Simulation summary

According to r2SCAN, Pd2InSe3 (space group P-3m1) has a r2SCAN BTE mean free path Λ_50 at 50% thermal conductivity accumulation at room temperature of 15.9 nm and a relative weight of four-phonon processes in the scattering of heat-conducting phonons at room temperature (r2SCAN Boltzmann transport) of 8.6 %.
At the r2SCAN level, HgGaSbTe (space group R3m) shows a r2SCAN BTE mean free path Λ_50 at 50% thermal conductivity accumulation at room temperature of 15.7 nm and a relative weight of four-phonon processes in the scattering of heat-conducting phonons at room temperature (r2SCAN Boltzmann transport) of 26.9 %.
According to r2SCAN, Hf6PtC4 (space group Cmcm) has a r2SCAN BTE mean free path Λ_50 at 50% thermal conductivity accumulation at room temperature of 48.7 nm and a relative weight of four-phonon processes in the scattering of heat-conducting phonons at room temperature (r2SCAN Boltzmann transport) of 5.0 %.
At the r2SCAN+rVV10 level, C (space group Immm) shows a r2SCAN BTE mean free path Λ_50 at 50% thermal conductivity accumulation at room temperature of 528.9 nm, a κ_L (avg., isotopically pure, 300 K, r2SCAN-BTE) of 84.22 W m-1 K-1 and a relative weight of four-phonon processes in the scattering of heat-conducting phonons at room temperature (r2SCAN Boltzmann transport) of 1.0 %.
At the r2SCAN level, Zr9Mo4O3 (space group P63/mmc) shows a r2SCAN BTE mean free path Λ_50 at 50% thermal conductivity accumulation at room temperature of 67.1 nm and a relative weight of four-phonon processes in the scattering of heat-conducting phonons at room temperature (r2SCAN Boltzmann transport) of 1.8 %.
At the r2SCAN level, Ruddlesden–Popper Gd2Ti2O5S2 shows a r2SCAN BTE mean free path Λ_50 at 50% thermal conductivity accumulation at room temperature of 31.6 nm and a relative weight of four-phonon processes in the scattering of heat-conducting phonons at room temperature (r2SCAN Boltzmann transport) of 5.8 %.
According to r2SCAN, GdZnAsO (space group P4/nmm) has a r2SCAN BTE mean free path Λ_50 at 50% thermal conductivity accumulation at room temperature of 20.1 nm and a relative weight of four-phonon processes in the scattering of heat-conducting phonons at room temperature (r2SCAN Boltzmann transport) of 8.0 %.
At the r2SCAN level, PdRhO2 delafossite shows a r2SCAN BTE mean free path Λ_50 at 50% thermal conductivity accumulation at room temperature of 155.4 nm and a relative weight of four-phonon processes in the scattering of heat-conducting phonons at room temperature (r2SCAN Boltzmann transport) of 12.7 %.